DFT results

Calculations on K4Si3B3O12Cl (P-43n) with r2SCAN+rVV10 yield a formation enthalpy of -2.7 eV atom⁻¹.

Calculations on CaYNi2O4 (P4/mmm) with DFT-r2SCAN yield a formation enthalpy of -2.3 eV atom⁻¹.

Calculations on BiOCl (Pnma) with r2SCAN+rVV10 yield a formation enthalpy of -1.4 eV atom⁻¹. When BiOCl (tetragonal, P4/nmm) is measured, the formation enthalpy is -366.9 kJ/mol (298 K).

With DFT-PBEsol, we obtain for LiSr2Rh (Fm-3m) a formation enthalpy of 0.0 eV atom⁻¹.

With r2SCAN+D4, we obtain for ZnZrS2Cl2 (P-3m1) a formation enthalpy of -1.6 eV atom⁻¹.

Calculations on CaOs2Si2 (I4/mmm) with DFT-PBE yield a formation enthalpy of -0.5 eV atom⁻¹.

With r2SCAN+rVV10, we obtain for LiBaAuS2 (P3m1) a formation enthalpy of -1.3 eV atom⁻¹.

Calculations on AgAu3O6 (Pc) with r2SCAN+rVV10 yield a formation enthalpy of -0.2 eV atom⁻¹.

Calculations on Y2CoGa8 (P4/mmm) with DFT-r2SCAN yield a formation enthalpy of -0.5 eV atom⁻¹.

With DFT-PBEsol, we obtain for SrCd4Al (Cmmm) a formation enthalpy of -0.2 eV atom⁻¹.

Calculations on NaBiF4 (I41/a) with DFT-r2SCAN yield a formation enthalpy of -2.7 eV atom⁻¹.

Calculations on montroydite (HgO) (Pnma) with DFT-r2SCAN yield a formation enthalpy of -0.4 eV atom⁻¹. In experiments on HgO (Pnma), the formation enthalpy is -90.79 kJ/mol (red, single crystal, 298.15 K).